compound  symmetry  system  functional  remark  net magnetic moment [μB per atom]
MgSm2IrO6  P21/c  -  GGA-PBEsol  doubtful  0.90
ScMnRuSi2  I-4m2  (100) surface, 7.7 Å film  HSEsol  -  0.65
Sc$_4$AgCu  P4/mmm, #123  -  HSE  -  0.38
PtV2Te6  C2/m  sheet, 1 layer  r²SCAN+D3(BJ)-ATM  -  0.33
Cu$_3$Nb$_2$O$_8$(010)  P$\bar{1}$, #2  slab thickness = 9.6 Å  r²SCAN  not the ground state  0.23
Ba$_4$PtP  -  (001)-oriented slab, thickness: approx. 10 Å, indexing: ordered cell, substitution: Rh for outermost Pt  GGA-PBEsol  -  0.10
PdPt$_5$CoAl$_2$  Fmm2, #42  -  GGA-PBEsol  -  0.22
NaMoIn$_2$F$_6$  P4/mmm, #123  -  N12  -  0.30
EuCdPb(11$\bar{2}$0)  P6$_3$mc, #186  slab thickness = 10.0 Å  HSEsol  -  2.34
Rb$_3$Mn$_2$Br$_7$(001)  I4/mmm, #139  slab thickness = 13.6 Å  HLE16  not the ground state  0.83
Fe$_3$Pd$_5$(110)  P4/mmm, #123  slab thickness = 9.6 Å  HSE  -  1.45
NbCo2Ga  Fm-3m  (110) surface, 8.3 Å film  HSE  -  0.60
MnFe$_2$Pt$_8$  C2/m, #12  -  r²SCAN  -  1.21
CoPtCuAl$_5$  -  (110)-oriented slab, thickness t ≈ 8 Å  r²SCAN  -  0.10
Ba$_3$Zn$_2$NiO$_6$  C2, #5  -  HISS  -  0.17
Co2Ni7  P-31m  (11-20) surface, 4.2 Å film  r²SCAN  -  1.09